DFT results

RPBE//rev-vdW-DF2 gives the reaction SiH3Cl* → SiH2Cl* + H* on Ru/Si-terminated CsCl-type RuSi(110) precovered with 14.4 Si per nm² (0.97 nm² cell) (remark: the surface itself rearranges) a reverse barrier referenced to the products adsorbed separately of 1.30 eV.
rev-vdW-DF2 predicts that SiH3CH3(ads) → CH3(ads) + SiH3(ads) on NiSi2(111) (Si termination, Cl precoverage 9.5 nm⁻²) (1.15 nm² cell) (remark: this method missed its lab check on clean surfaces' barriers; the surface itself rearranges; the layer rearranges into a higher form than its reference, and a lower one may exist; the barrier may be too high, as the path starts above the reactants' lowest state) has a reverse barrier referenced to the products adsorbed separately of 1.97 eV.